Computed values

Within DFT-PBE, the (100) facet of tantalum monoarsenide [I4$_1$md] (3.5 Å film) is found to have an EA of 4.78 eV.
The (11$\bar{2}$0) facet of ordered Al$_{0.5}$In$_{0.5}$N [R3m] (4.9 Å film) was studied in HSE06@PBE, where its EA equals 4.22 eV.
Within DFT-PBEsol, the (100) facet of ordered Mg$_{0.2}$Zn$_{0.8}$S [I$\bar{4}$] (4.3 Å film) is found to have an EA of 4.21 eV.
Within DFT-HSE06, a freestanding sheet of Hf1 S1 Se1 (remark: doubtful) is found to have an EA of 4.84 eV.
Within DFT (LDA), the (11$\bar{2}$0) facet of Cd1 Hg1 S1 Te1 [R3m] (4.4 Å film) is found to have an EA of 3.83 eV.
Within PBE0@PBE, the (001) surface of RuTe2 [Pa-3] (12.9 Å film) is found to have an EA of 4.24 eV.
Within DFT (LDA), the (001) facet of O6 Si2 Sn1 [C2/c] (10.2 Å film) is found to have an EA of 6.21 eV.
A (010) surface slab of zirconium oxide (about 8 Å thick, with Hf for the outermost Zr) was studied in DFT-PBEsol, where its EA equals 1.87 eV.
Within DFT-PBE, the (11-20) surface of BaAgBi [P63/mmc] (4.9 Å film) is found to have an EA of 2.79 eV.
Within rev-vdW-DF2, the (10$\bar{1}$0) facet of wurtzite zinc telluride [P6$_3$mc] (14.8 Å film) is found to have an EA of 3.72 eV. As measured, ZnTe (cubic, F-43m) has an electron affinity of 3.5 eV.
The (100) surface of Si5C2Ge3 [I-4m2] (3.6 Å film) was studied in DFT (LDA), where its EA equals 4.56 eV.
The (11$\bar{2}$0) facet of Cd1 F1 N1 Zn1 [P3m1] (5.1 Å film) was studied in DFT-PBEsol, where its EA equals 4.80 eV.